Fe6 Mn1 Pt1 (space group P4/mmm, No. 123) | PET-OMat-S (machine-learned potential) (remark: without LO-TO splitting) | highest optical phonon frequency at Γ: 290 cm-1
ordered Hg0.5Zn0.5S (space group P3m1, No. 156) | SevenNet-0 (machine-learned potential) (remark: without LO-TO splitting) | highest optical phonon frequency at Γ: 290 cm-1
As2 Sn2 Sr1 (space group R-3m, No. 166) | revPBE+D3(BJ) (remark: without LO-TO splitting) | highest optical phonon frequency at Γ: 197 cm-1
O6 Pb2 Ta1 Y1 (space group Amm2, No. 38) | PBE (remark: without LO-TO splitting) | highest optical phonon frequency at Γ: 768 cm-1
ordered Cd0.5Hg0.5Se0.5Te0.5 (space group R3m, No. 160) | PET-OMat-S (machine-learned potential) (remark: without LO-TO splitting) | highest optical phonon frequency at Γ: 147 cm-1
ordered Cd0.5Zn0.5S (space group P3m1, No. 156), with the lattice vectors of CdZnSe2 | PBE+D3 (remark: without LO-TO splitting) | highest optical phonon frequency at Γ: 267 cm-1
Hg2SSe (space group P-4m2), +1% uniaxial strain along [001], other dimensions held | PBEsol (remark: without LO-TO splitting) | highest optical phonon frequency at Γ: 223 cm-1
C3 Hf1 Nb1 W1 (space group P3m1, No. 156) | PET-OMat-S (machine-learned potential) (remark: without LO-TO splitting) | highest optical phonon frequency at Γ: 625 cm-1